Calculations on Ti₂Fe₃Al (#123) with r2SCAN meta-GGA yield a formation energy from the elements of -0.22 eV per atom. With DFT-LDA, we obtain for Ga13P2 (R-3m) a formation energy from the elements of 0.09 eV per atom. With r2SCAN meta-GGA, we obtain for Pd₂GeS₆ (#12) (remark: doubtful: it includes the strain energy of another functional's geometry) a formation energy from the elements of -0.29 eV per atom. With DFT-LDA, we obtain for HfTi₂VO₈ (#21) (remark: doubtful: it includes the strain energy of another functional's geometry) a formation energy from the elements of -3.30 eV per atom. Calculations on Zr2PdCu3Al2 (P3m1) with HSE06 hybrid DFT yield a formation energy from the elements of -0.52 eV per atom. Calculations on Co3Ru3Al5Ge (Cmm2) with DFT (PBEsol) yield a formation energy from the elements of -0.58 eV per atom. Calculations on Ti2CrN3 (I4/mmm) with OFR2 yield a formation energy from the elements of -1.57 eV per atom. Calculations on Ga₃B₂SbN₃As₃ (#157) with r2SCAN meta-GGA yield a formation energy from the elements of 0.01 eV per atom. With vdW-DF-cx, we obtain for Ba₃Nb₂TiO₉ (#164) (remark: doubtful: it includes the strain energy of another functional's geometry) a formation energy from the elements of -3.38 eV per atom. With r2SCAN meta-GGA, we obtain for CaCu₂O₂ (#141) a formation energy from the elements of -1.56 eV per atom. With vdW-DF-C09, we obtain for Sc₅RhPd₄ (#123) (remark: doubtful: it includes the strain energy of another functional's geometry) a formation energy from the elements of -0.96 eV per atom. Calculations on Sc₄Co₃ (#166) with DFT (PBEsol) yield a formation energy from the elements of -0.27 eV per atom. Calculations on Ba2PrRuO6 (P4/mmm) with DFT (PBEsol) yield a formation energy from the elements of -2.53 eV per atom. Calculations on Al4GeO4 (Cmc21) with HSE06 hybrid DFT yield a formation energy from the elements of -2.23 eV per atom. With HSE06 hybrid DFT, we obtain for PbB2S4 (I422) a formation energy from the elements of -0.51 eV per atom. Calculations on CsRbK₂Ca₄Bi₄ (#107) with DFT (PBEsol) yield a formation energy from the elements of -0.73 eV per atom. With SCAN, we obtain for Fe₃CoNi₄ (#123) (remark: doubtful: it includes the strain energy of another functional's geometry) a formation energy from the elements of -0.12 eV per atom. With r2SCAN+rVV10, we obtain for Pb₃Zn₂S₅ (#139) a formation energy from the elements of -0.64 eV per atom. With BEEF-vdW, we obtain for SrCaAgMg (#8) (remark: doubtful: it includes the strain energy of another functional's geometry) a formation energy from the elements of -0.15 eV per atom. Calculations on Ti₄IrAu (#123) with RPA@r2SCAN yield a formation energy from the elements of -0.53 eV per atom. With PET-MAD-S 1.6+D3(BJ) (machine-learned potential), we obtain for C₄H₆N₂S₃ (#14) a formation energy from the elements of -0.01 eV per atom. Calculations on Pb6S2SeTe3 (Pmmm) with r2SCAN+rVV10 yield a formation energy from the elements of -0.53 eV per atom. With DFT (PBEsol), we obtain for BaRhO₃ (#194) a formation energy from the elements of -1.79 eV per atom. With DFT-LDA, we obtain for Ti₃Mo (#63) (remark: doubtful: it includes the strain energy of another functional's geometry) a formation energy from the elements of -0.04 eV per atom.